Calculated properties

Q: What does RPBE give for cobalt disilicide (#225) (CaF2-type, hydrostatic tension) (remark: not checked against measurements)?
A: The first-peak true stress of the perfect crystal under hydrostatic tensile loading is 24.7 GPa and the average linear strain (engineering) at peak stress is 14 %.

Q: What does RPBE give for hafnium oxide (#14) (baddeleyite phase, a < b < c, β = 100°, under hydrostatic tensile stress) (remark: not checked against measurements; the functionals may not fail in the same way)?
A: The first-peak true stress of the perfect crystal under hydrostatic tensile loading is 7.49 GPa and the average linear strain (engineering) at peak stress is 1.7 %.

Task: estimate the DFT-PBEsol result for Si3N4 (P63/m) (β-Si3N4-type structure, in hydrostatic tension) (remark: not checked against measurements).
Answer: first-peak true stress of the perfect crystal under hydrostatic tensile loading 41.4 GPa and average linear strain (engineering) at peak stress 13 %

Q: What does DFT-r2SCAN give for carbon (#227) (equitriaxial tensile stress state) (remark: not checked against measurements)?
A: The first-peak true stress of the perfect crystal under hydrostatic tensile loading is 84.1 GPa, the average linear strain (engineering) at peak stress is 18 % and the normalised ideal triaxial strength σ_max/(3B) is 0.062.